{"formula": "PbSc₂SnO₆", "sg": "R3", "xc": "B1WC", "volume per atom [Å^3/atom]": 12.8}
{"formula": "Cs₂TlVSe₄", "sg": "I4̄2m", "case": "-0.75% uniaxial strain along [110]", "xc": "r²SCANh", "volume per atom [Å^3/atom]": 36.0}
{"formula": "Pd₃Cu₅", "sg": "Cmmm", "case": "+2.4% uniaxial strain along [001], other dimensions held", "xc": "HSE06", "computed E_gap [eV]": 0.00}
{"formula": "MgAgZn", "sg": "Imma", "xc": "r²SCAN", "EPC constant λ": 0.320, "electron mean free path at 300 K [nm]": 16.91}
{"formula": "LuScIn", "sg": "P4/nmm", "case": "on the lattice of LaScIn", "xc": "r²SCAN+SOC", "computed E_gap [eV]": 0.00}
{"formula": "LaSc3S4", "sg": "Pm-3m", "xc": "HSE12", "lowest optical phonon frequency at Γ (imaginary shown as negative) [cm⁻¹]": 95.95}
{"formula": "PdNiInSn", "sg": "F4̄3m", "xc": "GGA-PBEsol", "Poisson's ratio from the Hill-averaged bulk and shear moduli": 0.415, "longitudinal sound velocity vl (polycrystalline) [km s⁻¹]": 3.995, "speed of sound (shear waves, polycrystal) [km s⁻¹]": 1.521, "Debye characteristic temperature from elastic data [K]": 201.8}
{"formula": "TiMo₂Sn", "sg": "Ama2", "xc": "GGA-PBEsol", "remark": "doubtful", "EPC constant λ": 0.315, "electron mean free path at 300 K [nm]": 4.011}